Calculated properties

Formula, Space group, Method, Result
La2Th5O13, R3m, DFT-r2SCAN, mean La Bader volume 20.6 Å3; mean Th Bader volume 17.2 Å3; mean O Bader volume 14.2 Å3
CaPdCuGe2, I-4m2, DFT-r2SCAN, spectral extent of optical hyperbolicity 0.00 eV; average interband dielectric loss factor ε″ over the 800–2500 nm band 18
La3MgCo8, P3m1, DFT-r2SCAN, distance between nearest cobalt atoms 2.47 Å; nearest-neighbour Mg–Co distance 2.91 Å; nearest-neighbour La–Co distance 2.95 Å
K2TlYF6, R3, r2SCAN shifted to the HSE06 gap, photon energy at which the direct absorption coefficient reaches 1 μm⁻¹ 6.30 eV; computed optical absorption onset relative to Eg 0.02 eV; photon energy at which the direct absorption coefficient reaches 10 μm⁻¹ 6.51 eV; optical absorption coefficient for vertical transitions at a wavelength of 589 nm 0.00 per μm; theoretical maximum power conversion efficiency of a 0.5 μm thick solar cell from direct absorption 0.0 %
Ba2ZnTeO6, Fm-3m, DFT-r2SCAN, number of electrons in occupied 5p states per Ba atom 5.9; occupied Ba 5p band centre relative to the VBM -10.08 eV; number of electrons in occupied 3d states per Zn atom 9.9; occupied Zn 3d band centre relative to the VBM -4.63 eV; number of electrons in occupied 5s states per Te atom 0.7; occupied Te 5s band centre relative to the VBM -9.28 eV
Ta2Nb3Ru3, R3m, DFT-r2SCAN, ε1 at 633 nm 6.3; Im(ε) at 633 nm 42
LiSr2CoN2, P42/mnm, r2SCAN+SOC, magnetocrystalline anisotropy coefficient 0.31 MJ/m³; magnetocrystalline energy 0.20 meV per magnetic atom; μ₀H_a 3.5 T; hardness parameter κ 2.82; theoretical maximum energy product 10 kJ/m³; spin magnetization 0.22 T
Cd4TeSe3, Pmm2, r2SCAN+rVV10, B/G ratio 3.56; speed of longitudinal sound waves 3.51 km/s; shear sound velocity 1.58 km/s; average sound velocity 1.79 km/s; ΘD 171 K; minimum lattice thermal conductivity 0.39 W/(m K)
SrSnVF6, P-31c, r2SCAN+U, EFG tensor eigenvalue Vzz for Sr 7.71 ×10²¹ V/m²; quadrupole asymmetry parameter for strontium 0.00; Sr NQCC (absolute value) 56.8 MHz; highest NQR transition frequency for Sr 9.47 MHz; EFG tensor eigenvalue Vzz for Sn 3.00 ×10²¹ V/m²; quadrupole asymmetry parameter for tin 0.00
Sr2Pd3SnGe4, P-4m2, DFT-r2SCAN, average volume per atom 20.8 Å³ per atom
K2MnSnTe4, I-42m, r2SCAN+rVV10, number of electrons in occupied 5p states per Sn atom 2.3; number of electrons in occupied 5s states per Te atom 1.8; occupied Te 5s band centre relative to the VBM -10.36 eV; number of electrons in occupied 5p states per Te atom 4.7; occupied Te 5p band centre relative to the VBM -1.71 eV
TiV(PO4)2, P1, r2SCAN+U, spontaneous magnetization 0.079 T